The reaction O-H* + SiH3(nBu) → O-SiH2(nBu)* + H2 (SiH3(nBu) = butylsilane) on amorphous HfO2 surface with an OH density of 6.7 nm⁻² (in-plane cell area 1.19 nm²) was studied in r2SCAN+rVV10 (remark: one patch of a glass that a learned potential made), where its newly formed Si-O bond length in the product equals 1.62 Å.